Calculated properties

According to DFT (r2SCAN), crystalline Ti3HfN4 in contact with a-HfO2 (remark: a learned potential made the glass) has a work function Φ of the detached electrode of 2.569 eV and a work of separation with slabs frozen at the interface geometry of 1.969 J m-2.
According to DFT (r2SCAN), Bi3Ta on amorphous ZrO2 (remark: a learned potential made the glass) has a work function Φ of the detached electrode of 4.049 eV and a work of separation with slabs frozen at the interface geometry of 0.498 J m-2.
According to DFT (r2SCAN), Cd3Mo in contact with a-Al2O3 (remark: a learned potential made the glass) has a work function Φ of the detached electrode of 3.813 eV and a work of separation with slabs frozen at the interface geometry of 0.745 J m-2.
At the DFT (r2SCAN) level, largely disordered BaIr on amorphous Al2O3 with 4.5 O/nm² between them (remark: a learned potential made the glass) shows a work function Φ of the detached electrode of 2.573 eV.
According to DFT (r2SCAN), crystalline Al3Re in contact with a-Al2O3, with 2 interfacial O atoms per nm² (remark: a learned potential made the glass) has a work function Φ of the detached electrode of 4.338 eV and a work of separation with slabs frozen at the interface geometry of 2.589 J m-2.
According to DFT (r2SCAN), crystalline Mo3ZrN4 in contact with a-Al2O3, with 2 interfacial O atoms per nm² (remark: a learned potential made the glass) has a work function Φ of the detached electrode of 4.783 eV and a work of separation with slabs frozen at the interface geometry of 3.189 J m-2.
At the DFT (r2SCAN) level, Hf3Ta in contact with a-ZrO2 (remark: a learned potential made the glass) shows a work function Φ of the detached electrode of 3.551 eV and a work of separation with slabs frozen at the interface geometry of 4.703 J m-2.
At the DFT (r2SCAN) level, crystalline Nb in contact with a-Al2O3, with 7 interfacial O atoms per nm² (remark: a learned potential made the glass) shows a work function Φ of the detached electrode of 4.690 eV and a work of separation with slabs frozen at the interface geometry of 1.602 J m-2.
According to DFT (r2SCAN), BiW in contact with a-HfO2 (remark: a learned potential made the glass) has a work function Φ of the detached electrode of 4.036 eV and a work of separation with slabs frozen at the interface geometry of 0.211 J m-2.
According to DFT (r2SCAN), crystalline WN in contact with a-HfO2, with 7 interfacial O atoms per nm² (remark: a learned potential made the glass) has a work function Φ of the detached electrode of 6.414 eV.
According to DFT (r2SCAN), AlMg on amorphous HfO2 (remark: a learned potential made the glass) has a work function Φ of the detached electrode of 3.618 eV and a work of separation with slabs frozen at the interface geometry of 2.122 J m-2.
At the DFT (r2SCAN) level, W3Ni on amorphous Al2O3 (remark: a learned potential made the glass) shows a work function Φ of the detached electrode of 4.316 eV and a work of separation with slabs frozen at the interface geometry of 2.267 J m-2.
According to DFT (r2SCAN), largely disordered Sr on amorphous HfSiO4 with 7 O/nm² between them (remark: a learned potential made the glass) has a work function Φ of the detached electrode of 2.699 eV.
At the DFT (r2SCAN) level, crystalline Ti3ScC4 in contact with a-ZrO2, with 2 interfacial O atoms per nm² (remark: a learned potential made the glass) shows a work function Φ of the detached electrode of 4.485 eV and a work of separation with slabs frozen at the interface geometry of 4.437 J m-2.
At the DFT (r2SCAN) level, Be3Ir in contact with a-HfO2 (remark: a learned potential made the glass) shows a work function Φ of the detached electrode of 3.943 eV and a work of separation with slabs frozen at the interface geometry of 3.764 J m-2.
According to DFT (r2SCAN), Mn3Lu on amorphous Al2O3 (remark: a learned potential made the glass) has a work function Φ of the detached electrode of 2.946 eV and a work of separation with slabs frozen at the interface geometry of 3.092 J m-2.